Simulation summary

Sc₂TiNbGe₂ [No. 115], biaxial ε∥ = +3%, (001) plane | DFT-PBEsol | V/N 19.0 A^3/atom